Computed values

With r2SCAN+D4, we obtain for trigonal RhBi7Ge8Te20 (P3m1) a net magnetic moment μ of 0.0 Bohr magnetons per atom.

With r2SCAN+rVV10, we obtain for SiTe2 (Fdd2) a net magnetic moment μ of 0.0 Bohr magnetons per atom.

With HSE06, we obtain for monoclinic Sn4CaSr3O12 (Pm) a net magnetic moment μ of 0.0 Bohr magnetons per atom.

With r2SCAN+U, we obtain for triclinic TiCu16Y7O32 (P1) (remark: the magnetic order is undecided) a net magnetic moment μ of 0.0 Bohr magnetons per atom.

Calculations on 2H-tungsten disulphide with r2SCAN+rVV10 yield a net magnetic moment μ of 0.0 Bohr magnetons per atom.

With revTPSS, we obtain for Heusler InNi2Mg a net magnetic moment μ of 0.0 Bohr magnetons per atom.

With r2SCAN+rVV10, we obtain for tetragonal ZnMg3Te4 (P-4m2) a net magnetic moment μ of 0.0 Bohr magnetons per atom.

Calculations on RbHgAs (P63/mmc) with r2SCAN+rVV10 yield a net magnetic moment μ of 0.0 Bohr magnetons per atom.